Calculated properties

## SiHF3 adsorbate on Pt(111)
rev-vdW-DF2 results
remark: some starts fell apart, so it may be short-lived
F–Si bond length in the adsorbate: 1.59 angstrom
Si–H bond length in the adsorbate: 1.47 angstrom